DFT-r2SCAN predicts that a (001)-oriented NaCoF3 surface in Pnma (10.7 Å thick film) (remark: not the ground state) has a largest local magnetic moment (spin contribution) of 2.704 μB.
DFT-HSE06 predicts that Pb_Ru (site 2 of 2) in Ru2Si in Pnma (1/16 substitution) has a N(E) within ~0.4 eV of E_F of 0.417 states/eV per atom.
DFT-HSE06 gives a (11-20)-oriented BaCa2Zn2Ga2 surface in R-3m (6.8 Å thick film) a calculated energy gap of 0.00 eV.
optB88-vdW gives As substituting for Si (site 2 of 4) in Ba2Mg3Si4 in P-1 (1 in 16) a N(E) within ~0.4 eV of E_F of 0.230 states/eV per atom.
sX-LDA predicts that Ti2WAl in Fm-3m (remark: doubtful: the average over energy may be far from the value at the Fermi level itself, and can even change the other way) has a N(E) within ~0.4 eV of E_F of 0.525 states/eV per atom.
DFT-r2SCAN gives B substituting for Zn in Sc2ZnSnN4 in Pm (1 in 4) a unit-cell parameter a of 5.020 angstrom, a length of lattice vector b of 3.511 angstrom, a cell parameter along the c axis of 6.232 angstrom, an average distance from the dopant site to its 4 nearest neighbors of 1.796 angstrom and a per-atom volume change ΔV/V_0 of -1.527 %.
DFT-PBEsol predicts that neutral V_Ir (site 2 of 3) in Sr2Ir5Ge4 in Fmmm (33-atom cell, chemical potentials of the pure elements) has a formation enthalpy of 1.02 eV.
vdW-DF2 predicts that Ga8Se3S5 in Cm (remark: doubtful: it includes the strain energy of another functional's geometry) has a mixing energy relative to GaSe and GaS in the P63/mmc structure of 6.379 meV/atom.
BEEF-vdW predicts that CsKMg2Sb2 in P4mm has a bulk elastic modulus of 17 GPa.
MS-B86bl gives NaBa4CuC2O10 in I-42m a calculated energy of the lowest unoccupied state relative to the highest occupied state of 1.593 eV.
PET-OMat-S (machine-learned potential) gives the (100) surface of Mg2ScCu in I4/mmm (4.5 Å film) a specific surface energy of 0.99 J m⁻².
HSE03 predicts that a (10-10)-oriented GdCuCd surface in P-62m (6.4 Å thick film) has a N(E) within ~0.2 eV of E_F of 0.745 states/eV per atom, an electron spin polarization in an energy window around E_F of 31.61 % and a largest local magnetic moment (spin contribution) of 7.441 μB.
DFT-r2SCAN predicts that the (11-20) surface of CrRh3 in P-6m2 (6.6 Å film) (remark: doubtful) has an electron work function of 4.21 eV.
r2SCAN+D3(BJ) gives neutral Th_In in ThPtIn in P-62m (27-atom cell, chemical potentials of the pure elements) a formation enthalpy of 1.65 eV.
HSEsol gives neutral Ti_Te (next to 3 Hf) in a sheet of Hf2TiTe6 (27-atom simulation cell) a N(E) within ~0.4 eV of E_F of 0.410 states/eV per atom.
DFT (LDA) gives Sn_In in Mg2RuIn in P63/mmc (1/8 substitution) a N(E) within ~0.4 eV of E_F of 0.554 states/eV per atom.